{"formula": "Hg2AsBr", "sg": "Pmma", "xc": "r2SCAN with spin–orbit coupling", "valence spin splitting [meV]": 0.00, "valence spin splitting coefficient α [eV Å]": 0.00, "conduction spin splitting [meV]": 0.00, "conduction spin splitting coefficient α [eV Å]": 0.00}
{"formula": "MoO3", "sg": "P-1", "xc": "r2SCAN with spin–orbit coupling", "valence spin splitting [meV]": 0.00, "valence spin splitting coefficient α [eV Å]": 0.00, "conduction spin splitting [meV]": 0.00, "conduction spin splitting coefficient α [eV Å]": 0.00}
{"formula": "C10H10ClN3O2S", "sg": "Cc", "xc": "r2SCAN with spin–orbit coupling", "valence spin splitting [meV]": 0.00, "conduction spin splitting [meV]": 0.00}
{"formula": "TlTa(PO4)2", "sg": "C2/m", "xc": "r2SCAN with spin–orbit coupling", "valence spin splitting [meV]": 0.00, "valence spin splitting coefficient α [eV Å]": 0.00, "conduction spin splitting [meV]": 0.00, "conduction spin splitting coefficient α [eV Å]": 0.00}